## amorphous Ga-Zn-O with Ga:Zn = 2:1, O atom (bonded to 2 Ga and 1 Zn; 3.77 Å from the defect) at an O vacancy (charge +2; the missing O was bonded to 2 Ga and 1 Zn; nearest metals Ga at 1.9 Å, Ga at 2.0 Å, Zn at 2.0 Å, Zn at 3.2 Å and Ga at 3.3 Å)
r2SCAN results
remark: not checked against measurements; a learned potential made the glass; includes a lasting rearrangement of the glass; without the cell's charged background, about 0.2 eV higher per unit of positive charge; with the core hole its sign may differ
initial-state chemical shift of the O 1s binding energy from its mean in the defect-free film: -0.01 eV
ΔEB(O 1s, initial state) with respect to the same site in the defect-free cell: -0.31 eV